Within ωB97M-V//ωB97X-D3(BJ), the gas-phase dissociation InH3(NHMe2)⁺ (in loosely held pieces) → InH2(NHMe2) + H⁺ (remark: not checked against measurements) is found to have a dissociation energy D_0 of 9.15 eV.